Computed values

Y2AuZn [Fm-3m] / r²SCAN / density of states N(E) averaged over approximately EF ± 0.2 eV 0.609 states/eV per atom